DFT results

- HfW5N6 (P-31m): DFT-PBEsol density of states within about 0.4 eV of the Fermi level 0.428 states/eV per atom
- GeTaCSn (P3m1), at 6 GPa: revPBE density of states within about 0.4 eV of the Fermi level 0.456 states/eV per atom
- B4Ge (R-3m): DFT-r2SCAN density of states within about 0.4 eV of the Fermi level 0.037 states/eV per atom
- Li2Ni3SbO8 (R-3m), +1.5% biaxial strain in the (0001) plane: DFT-PBE density of states within about 0.4 eV of the Fermi level 0.392 states/eV per atom, spin polarisation near the Fermi level 94.71 %, largest spin moment on one atom 0.768 μB
- RuCoPt2Si8 (P2/m), at 2.5 GPa: DFT-r2SCAN density of states within about 0.4 eV of the Fermi level 0.264 states/eV per atom
- ordered Si3.5Ge0.5C3 (Imm2): DFT (LDA) density of states within about 0.4 eV of the Fermi level 0.071 states/eV per atom
- Fe7Co4Mn3 (P4/mmm): WC density of states within about 0.4 eV of the Fermi level 1.036 states/eV per atom, spin polarisation near the Fermi level 5.59 %, largest spin moment on one atom 2.789 μB
- NbSiCSn (P3m1): DFT-r2SCAN density of states within about 0.4 eV of the Fermi level 0.665 states/eV per atom
- In6GaP5As2 (I4mm), +2.4% biaxial strain in the (001) plane, other dimensions held: DFT-PBEsol (remark: doubtful: the average over energy may be far from the value at the Fermi level itself, and can even change the other way) density of states within about 0.4 eV of the Fermi level 0.468 states/eV per atom
- ZrCo6Ge6 (P6/mmm), +6.75% shear strain between [0001] and [1-100]: DFT-r2SCAN density of states within about 0.4 eV of the Fermi level 0.599 states/eV per atom, energy relative to the unstrained cell 17.70 meV/atom, shear stress 6.451 GPa
- NbTa2MoS8 (P-6m2): DFT (LDA) (remark: doubtful) density of states within about 0.4 eV of the Fermi level 0.500 states/eV per atom
- NbTiSe4 (Pmn21): LAK (remark: doubtful) density of states within about 0.4 eV of the Fermi level 0.493 states/eV per atom
- VNbSe4 (P21/c): DFT (LDA) density of states within about 0.4 eV of the Fermi level 0.693 states/eV per atom, spin polarisation near the Fermi level 31.80 %, largest spin moment on one atom 1.412 μB
- Ta2NbWCo12 (I4/mmm): rev-vdW-DF2 density of states within about 0.4 eV of the Fermi level 0.962 states/eV per atom
- Al7CCl12 (R-3): DFT-PBE (remark: doubtful) density of states within about 0.4 eV of the Fermi level 0.182 states/eV per atom
- Ru2Co3Si10 (I4/mmm): WC density of states within about 0.4 eV of the Fermi level 0.400 states/eV per atom